Within PBE+D3(BJ), monoclinic Cd1 Cl4 Mg1 (space group P2/c, #13) (remark: doubtful) is found to have a harmonic mean of the directional hole effective masses of 3.007 mₑ. monoclinic Al2 As2 In3 P3 (space group Cm, #8) was studied in PBE, where its harmonic mean of the directional hole effective masses equals 0.400 mₑ and its ΔE_mix vs. Imm2 In3Al2As5 and Imm2 In3Al2P5 equals 6.774 meV/atom. Within LDA, 2H-SnS2 (space group P-3m1) is found to have a harmonic mean of the directional hole effective masses of 0.645 mₑ. A sheet of CuI (space group P3m1) (2 layers) was studied in LDA, where its harmonic mean of the directional hole effective masses equals 0.430 mₑ. Within r²SCAN, monoclinic Cd9 Hg2 S12 Zn1 (space group Cm, #8) is found to have a harmonic mean of the directional hole effective masses of 0.357 mₑ and a ΔE_mix vs. Cm Cd3ZnS4 and Cm Cd3HgS4 of -3.018 meV/atom. Within PBEsol, Cd6Se3Te2S (space group Cm) is found to have a harmonic mean of the directional hole effective masses of 0.165 mₑ and a ΔE_mix vs. R3m Cd2SeTe and R3m Cd2SeS of -1.159 meV/atom. Within vdW-DF-cx, Cs2Y2Hg2SeS5 (space group Amm2) is found to have a harmonic mean of the directional hole effective masses of 0.579 mₑ and a ΔE_mix vs. Cmcm CsYHgSe3 and Cmcm CsYHgS3 of 7.323 meV/atom. Within WC, triclinic Nb1 O10 Ta3 (space group P1, #1) is found to have a harmonic mean of the directional hole effective masses of 3.759 mₑ. Within PBEsol, tetragonal Al2 Nb1 O12 Sr4 Ta1 (space group I4/mmm, #139) (remark: doubtful) is found to have a harmonic mean of the directional hole effective masses of 1.339 mₑ. cadmium(II) telluride was studied in PBEsol, where its harmonic mean of the directional hole effective masses equals 0.140 mₑ. As measured, it has a hole mass of 0.63 m_e (zincblende, 300 K). An ultrathin sheet of orthorhombic germanium(II) sulfide (4 monolayers) was studied in rev-vdW-DF2 (remark: doubtful), where its harmonic mean of the directional hole effective masses equals 0.380 mₑ. Within revPBE, tetragonal Ba2 O8 Te1 W1 (space group I-4, #82) (remark: doubtful) is found to have a harmonic mean of the directional hole effective masses of 3.406 mₑ. SnGeSi2O8 (space group Imm2) was studied in PBE, where its harmonic mean of the directional hole effective masses equals 1.387 mₑ. monoclinic Al1 In1 O3 (space group Cm, #8) was studied in PBEsol (remark: doubtful), where its harmonic mean of the directional hole effective masses equals 2.967 mₑ. rhombohedral C2 Si1 Ti1 (space group R3m, #160) was studied in MS2, where its harmonic mean of the directional hole effective masses equals 1.447 mₑ. trigonal Al2 Ga3 In1 N6 (space group P31m, #157) was studied in WC, where its harmonic mean of the directional hole effective masses equals 0.480 mₑ and its ΔE_mix vs. P3m1 GaAlN2 and P3m1 GaInN2 equals -22.99 meV/atom. monoclinic Bi2 Sb2 Se3 Te3 (space group Pm, #6) was studied in r²SCAN+D4, where its harmonic mean of the directional hole effective masses equals 0.126 mₑ. Within PBE+D3(BJ), a sheet of InGa5Se4S2 (space group Cm) (2 layers) (remark: doubtful) is found to have a harmonic mean of the directional hole effective masses of 3.881 mₑ. Within PW91, rhombohedral As3 Mg6 P1 (space group R-3m, #166) is found to have a harmonic mean of the directional hole effective masses of 0.492 mₑ. Within PBE, monoclinic Ge2 N8 Si3 Zr1 (space group C2/m, #12) (remark: doubtful) is found to have a harmonic mean of the directional hole effective masses of 0.890 mₑ. Within PBE, orthorhombic F4 Mg1 Ni1 (space group Cmmm, #65) (remark: doubtful) is found to have a harmonic mean of the directional hole effective masses of 8.690 mₑ. orthorhombic As2 Bi2 Cs3 Pd2 Rb1 (space group Amm2, #38) was studied in PBE (remark: doubtful), where its harmonic mean of the directional hole effective masses equals 1.080 mₑ. Within r²SCAN+D3(BJ), a sheet of PbF4 (space group I4/mmm) (1 layer) (remark: doubtful) is found to have a harmonic mean of the directional hole effective masses of 1.787 mₑ. 2H-tungsten(IV) telluride (space group P6_3/mmc, #194) was studied in GLLB-SC, where its harmonic mean of the directional hole effective masses equals 0.451 mₑ. Within PBE, Ba4F4I3Cl (space group I4mm) (remark: doubtful) is found to have a harmonic mean of the directional hole effective masses of 1.323 mₑ. In2Ga4P3As3 (space group P1) was studied in PBE, where its harmonic mean of the directional hole effective masses equals 0.119 mₑ. Within PBEsol, tetragonal O6 Pb1 Sr2 Zr1 (space group P4/mbm, #127) (remark: doubtful) is found to have a harmonic mean of the directional hole effective masses of 1.999 mₑ. rhombohedral Ga1 In2 O6 Sc1 (space group R3, #146) was studied in PBE (remark: doubtful), where its harmonic mean of the directional hole effective masses equals 1.970 mₑ. Within rVV10, an ultrathin sheet of rhombohedral Bi2 Ge1 Te4 (space group R-3m, #166) (1L) is found to have a harmonic mean of the directional hole effective masses of 0.548 mₑ. Within rev-vdW-DF2, monoclinic Ge1 S2 Se2 Sn1 (space group Pm, #6) (remark: doubtful: the gap is so narrow that the bands may be inverted) is found to have a harmonic mean of the directional hole effective masses of 0.543 mₑ. A sheet of Bi2Te3 (space group R-3m) (3 layers) was studied in LDA, where its harmonic mean of the directional hole effective masses equals 0.519 mₑ. Within r²SCAN+rVV10, monoclinic As1 Ga3 N1 P1 (space group P2_1, #4) (remark: doubtful) is found to have a harmonic mean of the directional hole effective masses of 0.312 mₑ.